Cd1 Hg1 Te4 Zn2 (Pm, no. 6) by r2SCAN => theoretical E_gap 0.92 eV
Cr1 Pd6 Rh1 (P4/mmm, no. 123) by LDA (remark: doubtful) => N(E) within ~0.4 eV of EF 1.487 states/eV per atom, max. atomic spin moment ms 2.563 μ_B
Cr1 Ga1 (Fd-3m, no. 227), in the unit cell of CrAl by r2SCAN => magnetic moment per atom 0.00 Bohr magnetons per atom
rock-salt AlP (Fm-3m) by sX-LDA => N(E) within ~0.2 eV of EF 0.276 states/eV per atom, mean Fermi speed 7.477 10⁵ m/s